* clean Si(001) 2×1, reaction SiH4(g) → SiH3* + H* (dissociative adsorption; SiH3 goes to the Ge atom and H to the Si atom) at the two atoms of one dimer (bare Si and bare Ge), lateral cell area of 2.36 nm²: r2SCAN+rVV10 length of the newly formed Si-Ge bond in the product 2.37 Å, length of the newly formed H-Si bond in the product 1.49 Å
* clean strained Ge(001)-(2×1), ε_∥ = +1.5%, reaction SiH3CH3(g) → SiH2CH3* + H* (dissociative adsorption) at the two atoms of one dimer (bare Ge and bare Ge), lateral cell area of 2.64 nm²: r2SCAN+rVV10 length of the newly formed Si-Ge bond in the product 2.38 Å, length of the newly formed H-Ge bond in the product 1.54 Å